| Crystal | Symmetry | Method | Calculated bandgap [eV] |
|---|---|---|---|
| AlIn2ScN4 | P2/m | GW (G₀W₀@PBEsol) | 1.70 |